Compound, Space group, Theory, Mean atomic volume [Å3/atom]
Ti4Nb2Mo, P-1, r²SCAN, 17.1